Calculated properties

When the etch step (*O)3Si(OH) + HCl(g) → (*O)3SiCl + H2O(g) (HCl replacing OH) on α-quartz SiO2(10-10) with 7.6 vicinal silanols per nm² (lateral cell size: 1.31 nm²) is calculated with r²SCAN+rVV10, the vacuum-referenced highest occupied eigenvalue of the slab prior to the step is -8.50 eV, the lowest unoccupied level of the slab relative to the vacuum level before reaction is -2.06 eV and the out-of-plane dipole change per cell at the transition state (relative to the surface before reaction, positive outwards) is 0.17 e Å.
When B-substituted wurtzite Al0.67Sc0.33N (8.33% cation-site substitution) ((0001) film biaxially strained by -2%, one Al28Sc16B4N48 SQS, P reversal in 48 f.u., lowest path found, path unconstrained) is calculated with DFT-r2SCAN (remark: not checked against measurements), the ferroelectric switching energy barrier is 47.7 meV per formula unit.
We ran harmonic transition-state theory on RPBE//rev-vdW-DF2 on the reaction HCOOH* → CHOH* + O* on Ir(111) and found that its log10 of the forward rate coefficient in s⁻¹ at 200 °C is -0.1, its log10 of the forward rate coefficient in s⁻¹ at 300 °C is 2.0, its log10 of the forward rate coefficient in s⁻¹ at 400 °C is 3.5, its log₁₀(k_−1/s⁻¹), reverse step, per site with θ = 1 for each reacting adsorbate, T = 300 °C is 4.9 and its log10 of the probability of reaction per surface impingement from the gas at 300 °C is -14.5.
When the Σ11 (113)[1-10] symmetric tilt grain boundary in CsCl-type IrAl is calculated with PBEsol+SOC + Landauer transport (remark: the same calculation in r2SCAN missed its lab check on pure metals' clean boundaries), the resistance–area product (RA) is 7.36 fΩ m², the mean reflection coefficient for electrons is 69.6 % and the Landauer conductance per unit cross-sectional area is 0.09455 ×10¹⁵ S/m².
We ran DFT-r2SCAN on Ge on N's site in wurtzite AlN [P63mc] (in its lowest form at each charge) (remark: not checked against measurements) and found that its relaxation volume ΔV_rel of the -1 charge state, Fermi energy at the valence band edge is 20.0 Å³, its Ω_rel for q = -1 with EF at the conduction-band minimum is 13.3 Å³, its formation energy shift per percent of tensile biaxial (001) strain, q = -1, at EF = EV is -519 meV/% and its dE_f/dε (uniaxial stress ∥ [100], tensile ε > 0, q = -1, EF = E_VBM) is -185 meV/%.
When HfO2, polar orthorhombic Pca21 structure, O sublattice 4.69% vacant with no charge compensation (zero stress, Hf32O61 supercell, homogeneous polarization switching via the tetragonal phase) is calculated with DFT (LDA) (remark: not checked against measurements), the ferroelectric switching energy barrier is 73.7 meV per formula unit, the end-point energy difference of the switching path (final minus initial) at fixed dopant arrangement is 0.0 meV per formula unit and the Psp (half the switching charge along c) is 59.2 μC cm⁻².
We ran r²SCAN+rVV10//rev-vdW-DF2 on the surface reaction MoO(H2O)N(ads) → MoON(ads) + H2O(ads) on Mo/N-terminated β-Mo2N(001) (remark: this method puts whole depositions too far uphill) and found that its reaction energy for separately adsorbed reactants and products is 0.17 eV.
We ran PBEsol ΔSCF on r²SCAN+rVV10 geometries on a C atom (in C8H8O2Ru; bonded to H, 2 C and Ru; one of 2 alike) of reacted tricarbonyl(1,3-cyclohexadiene)ruthenium (split into C8H8O2Ru (on Mo and O) and CO (on Mo)) on Mo(110)-(2×1)-O (θ = 1/2, 3-fold hollow sites) (θ = 0.89 nm⁻²) (remark: not checked against measurements; other products may be lower) and found that its core-level C 1s binding-energy shift (relative to C bonded to H, 2 C and Ru in gaseous Ru(chd)(CO)3, 1.41, 1.43 and 2.19 Å from its heavy neighbours, after adding the adsorbate-free surface's work function) is -2.03 eV.
We ran HSE06 + transition-state theory with a kT/h prefactor on a regular O atom near the interface of amorphous Al2O3 on β-Ga2O3(-201) (5.4 Å into the amorphous Al2O3 from interface 2, total charge +1, reaction: O-H → H on another O, sought towards the channel's middle) (remark: one path at one site in one model; the reactants have a lower arrangement; not checked against measurements) and found that its log₁₀ of the forward reaction rate (s⁻¹) including zero-point energy at 125 °C is 7.5 and its log₁₀ of the forward reaction rate (s⁻¹) including zero-point energy at 400 °C is 9.9.
When the reaction Si-H* + Ru(C6H6)(chd) → Si-Ru(chd)(C6H6·H)* (Ru(C6H6)(chd) = (benzene)(1,3-cyclohexadiene)ruthenium) on Si(100)-(2×1), with one H on each dimer atom (1.18 nm² cell) is calculated with HSE06-D3(BJ)//r²SCAN+rVV10 (remark: r2SCAN+rVV10 missed its lab check on barriers; a higher saddle may lie on the way; a lower path may exist; an unconfirmed saddle), the surface reaction barrier starting from the adsorbed state is 0.83 eV and the ETS − E(separated reactants) is 0.13 eV.
We ran DFT-r2SCAN on an O atom (bonded to 3 Zn; to 1 In and 3 Zn without the defect; 2.92 Å from the defect) at an O vacancy holding one H (charge -1; as H on metal; the missing O was bonded to 1 In and 3 Zn; nearest metals In at 1.6 Å, In at 1.8 Å, Zn at 2.0 Å, Zn at 3.6 Å and In at 3.9 Å) in a-InGaZnO4 obtained at a quenching rate of 270 K ps⁻¹ (remark: such values missed their lab check; a learned potential made the glass; metals trap two of the electrons, and in HSE06 such forms are almost never as stable as charge +1; includes a lasting rearrangement of the glass) and found that its electric quadrupole coupling constant C_Q of the O-17 nucleus is 4.71 MHz and its electric field gradient asymmetry parameter is 0.65.
We ran ωB97X-D3(BJ) on the product complex of the gas-phase ligand exchange Cu(hfac)(vtms) + AlH3 → CuH(vtms) + AlH2(hfac) (singlet; hfac: hexafluoroacetylacetonate, vtms: vinyltrimethylsilane, SiC5H12) and found that its r(Al–O) for the bond made in the reaction is 1.88 Å and its MBO of the Al–O bond that forms in the reaction is 1.21.
We ran LAK on O interstitial in a metal–insulator–metal stack of amorphous HfO2 with W(110) electrodes (electrode side of interface 1, 3.4 Å from the interface, 8.8×10¹³ /cm²) (remark: one site in one model; includes a wider rearrangement of the stack; only its sign was checked against measurements) and found that its Δφbn (positive if EWF rises) is -0.06 eV.
We ran ωB97M-V//ωB97X-D3(BJ) on the H-loss channel forming CF3⁻ in DEA to gaseous CHF3 (remark: not checked against measurements) and found that its thermodynamic energy threshold E_thr at 0 K is 2.69 eV.
We ran PBEsol on r²SCAN+rVV10 geometries on a tetragonal PbZr0.5Ti0.5O3(001) film (space group P4mm) between two short-circuited SrO-terminated SrMoO3(001) electrodes (17 cation planes thick, ending in (Zr,Ti)O2, ordered alloy, cubic perovskite SrMoO3 strained to fit the film, abrupt single-domain model) (remark: the same calculation in r2SCAN+rVV10 missed its lab check; carriers spilled into the film in r2SCAN+rVV10, so barriers and fields reflect a pinned band edge, not the interface; includes any change in the interface's bonding) and found that its ΔφBn on switching P from pointing toward the electrode to pointing away from it is 1.57 eV.
We ran rev-vdW-DF2 on atomic O on the Si-terminated TaSi2(10-12) surface (the most weakly bound atom of an adsorbed layer of 4.9 O atoms/nm² (5 per cell), with the others left on the surface, most stable site) and found that its lowest of the three O normal-mode frequencies in a rigid host is 314 1/cm, its O vibrational frequency (second highest of three modes, frozen lattice) is 378 1/cm and its O vibrational frequency (highest of three modes, frozen lattice) is 553 1/cm.
We ran transition-state theory on r²SCAN+rVV10 (no better than guessing on published processes) on the initial uptake of (cyclopentadienyl)tris(dimethylamido)hafnium after the inhibitor diethyl sulfide (100 Pa; a full layer wherever it stays) on Ru(0001) (clean) vs. a-HfO2 (6.7 OH nm⁻²) (gas-phase precursor at a pressure of 10 Pa) (remark: this method missed its lab check on sticking probabilities; first steps on ideal surfaces, not a film's selectivity; one patch of a glass that a learned potential made; this approach missed its lab check on selectivity; uptake on Ru(0001) is rough) and found that its log10 of the uptake selectivity for Ru(0001) over HfO2 (ratio of rates) at 150 °C is -12.8, its log10 of the uptake selectivity for Ru(0001) over HfO2 (ratio of rates) at 250 °C is -12.4 and its log10 of the uptake selectivity for Ru(0001) over HfO2 (ratio of rates) at 350 °C is -12.2.
We ran r²SCAN+rVV10//rev-vdW-DF2 on the dissociation of adsorbed BCl2 into adsorbed BCl and Cl on B-precovered Ru(0001) (23.6 B atoms per nm²) (periodic surface cell of 1.02 square nanometres) (remark: not checked against measurements; the surface itself rearranges; the layer has a lower arrangement that the search missed; the search may have missed a lower arrangement of the layer) and found that its reaction energy for separately adsorbed reactants and products is -0.62 eV.
We ran PW6B95-D3(BJ)//ωB97X-D3(BJ) on the vapor-phase oxidative addition (OA) step IrCl(CO)2 + H2O → IrH(OH)Cl(CO)2 (remark: the same calculation in ωB97M-V missed its lab check on activation energies) and found that its enthalpic barrier at 298 K from infinitely separated reactants along the singlet reaction path is 37.4 kJ mol⁻¹.
We ran DD-r²SCAN on Mo on In's site in bixbyite In2O3 [Ia-3] (on the In site with 6 O neighbours at a mean 2.19 Å, net spin 0 μB at charge +3 and 1 μB at charge +2) and found that its total mass-weighted distortion ΔQ (+3/+2) is 1.84 amu^½ Å and its maximum ionic displacement between the +3 and +2 charge states is 0.11 Å.
We ran r²SCAN-D4/SMD//B3LYP-D4 with no outer waters and a literature proton hydration energy on the acid dissociation [Pt(OH)2(H2O)2] ⇌ [Pt(OH)3(H2O)]⁻ + H⁺ in water (remark: the same calculation in ωB97M-V/SMD missed its lab check; the method's mean absolute error on like measurements is 4.0 log units) and found that its −log Ka at 25 °C is 8.7.
We ran DFT-HSE06 on a Zr atom (bonded to 7 O at 1.97 to 2.67 Å; 2.6 Å from the defect's centre; 1.2 Å into the orthorhombic Hf0.5Zr0.5O2 from the interface) at interstitial H (charge +1; 0.4 Å into the orthorhombic Hf0.5Zr0.5O2 from the interface) in a stack of o-Hf0.5Zr0.5O2(100)/a-SiO2 heterostructure (remark: one small model of the interface; the alloy is an ordered stand-in) and found that its IAO-derived net atomic charge q(Zr) in the ground state is 1.66 e.
We ran ωB97M-V/SMD//B3LYP-D4 on the aqueous cleavage of the Si-H bond of Si(OSiH3)3-H (a cluster model of silicon's native oxide) by HF2⁻ with NH4⁺ (3 further explicit waters, etchant at 1 mol/L, its parts already together, associative path) (remark: this method missed its lab check; the change with temperature is unreliable) and found that its free energy of activation ΔG_act (80 °C, max. rise from reactants or any prior minimum) is 89.5 kJ mol⁻¹ and its log10(k_Eyring/s⁻¹) per bond at 80 °C with 1 mol/L pre-associated etchant is -0.4.
When Mo interstitial in a-Ni55W45 (optimized from starting points in the largest free-volume pockets, avg. over sites) is calculated with PBEsol on r²SCAN geometries (remark: the same calculation in r2SCAN missed its lab check; a learned potential made the glass; other atoms move most in some hops; single hops understate the barrier to diffusion), the min Em (single hop) is 2.24 eV.
We ran HSE06-D3(BJ)//r²SCAN+rVV10 on the reaction Zr(C2H5)2* + 2 F* → ZrF2(C2H5)2(g) at the added Zr atom (originally bonded to 6 F) on β-ZrF4(100) with one ZrF4 adunit (in-plane supercell area: 1.54 nm2) (remark: not checked against measurements) and found that its desorption energy (E_des) of the etch product is 2.27 eV.
We ran optB88-vdW on B1 N1 [P6_3/mmc] (layered hexagonal structure, in tension along [0001], other stresses relaxed) (remark: the same calculation in r2SCAN+rVV10 missed its lab check) and found that its ideal strength in tension (first peak of the true stress vs. strain curve) is 2.26 GPa.
When Sn migration by the vacancy mechanism in rock-salt TiN [Fm-3m] (path: the lowest for long-range travel, on Ti's site, paired with a vacancy of Ti) is calculated with DFT-PBEsol (remark: a rival form or path lies close; not checked against measurements), the pressure derivative of the migration barrier, dE_m/dP is 6.5 Å³, the biaxial strain sensitivity of the activation energy for migration, (001) plane, tension positive, signed minimum over orientations is -305 meV/%, the highest slope of migration energy vs. tensile biaxial strain in the (001) plane among hop orientations is -142 meV/%, the (∂Em/∂ε)_min over orientations, uniaxial stress along [100], tension positive is -127 meV/% and the maximum strain derivative of the migration barrier over orientations, uniaxial stress along [100] (tensile strain positive) is 9 meV/%.
We ran transition-state theory with Eckart tunneling on ωB97M-V//ωB97X-D3(BJ) on the vapor-phase oxidative addition (OA) step NiCl2 + Si2H6 → Ni(SiH3)2Cl2 (remark: this method missed its lab check on rates; spin-contaminated; part of the path wasn't followed, so the barrier may be higher; needs a change of spin, so may be far slower; may be far slower at low pressure; a path in another spin may be far faster) and found that its log₁₀ reaction probability per collision (100 °C, singlet surface, high-pressure limit) is -8.2, its log₁₀ reaction probability per collision (200 °C, singlet surface, high-pressure limit) is -7.5, its log₁₀ reaction probability per collision (300 °C, singlet surface, high-pressure limit) is -7.0 and its log₁₀ reaction probability per collision (400 °C, singlet surface, high-pressure limit) is -6.6.
We ran DFT-r2SCAN on a carbon–hydrogen defect pair (C_Si–H_i) in 4H-SiC [P6_3mc] (4H polytype, charge +1, Cs symmetry, local vibrational mode: the 2nd highest of 6) (remark: may lie within the host's longitudinal optical band) and found that its angle between the c axis and the displacement of the defect C atom is 83 degrees.
When W_Al at the 1/2⟨110⟩ edge dislocation in Al [Fm-3m] (b = 1/2⟨110⟩, ξ ∥ ⟨112⟩, (111) glide plane, defect repeated periodically every 9.8 Å along the line) is calculated with DFT-PBEsol, the nearest-neighbor distance of W in the bulk is 2.77 Å and the Lowdin charge of W, bulk is 0.06 e.
When the wet-etch reaction in which H3PO4 in water breaks the Si-Si bond of silicon modeled as a Si(SiH3)F2-SiH3 cluster (3 additional explicit water molecules, 1 M etchant, associative mechanism) is calculated with ωB97M-V/C-PCM//B3LYP-D4 (remark: this method missed its lab check), the relative Gibbs energy of the pre-reactive complex (25 °C, separated reactants as zero) is 20.1 kJ mol⁻¹, the Gibbs free energy change for forming the intermediate adduct from the separated reactants at 25 °C is 39.6 kJ mol⁻¹, the free energy of the second transition state (Si–Si bond breaking, 2 hydrogen transfers) with respect to the isolated reactants at 25 °C is 103.1 kJ mol⁻¹ and the free energy of the product complex with respect to the isolated reactants at 25 °C is -90.8 kJ mol⁻¹.
When a Zn atom (bonded to 4 O; 3.38 Å from the defect) at an O vacancy holding two H (charge +2; as one H on metal and a hydroxyl; the missing O was bonded to 2 In and 1 Ga; nearest metals In at 2.1 Å, In at 2.4 Å, Ga at 2.4 Å, Ga at 3.2 Å and Zn at 3.5 Å) in amorphous In-Ga-Zn oxide (In:Ga:Zn = 3:1:2) is calculated with DFT-r2SCAN (remark: not checked against measurements; a learned potential made the glass; without the cell's charged background, about 0.2 eV higher per unit of positive charge; with the core hole its sign may differ), the Zn 1s binding energy shift in the initial-state approximation, relative to the Zn mean in the pristine film is 0.52 eV and the change in the atom's initial-state Zn 1s binding energy on introducing the defect is 0.21 eV.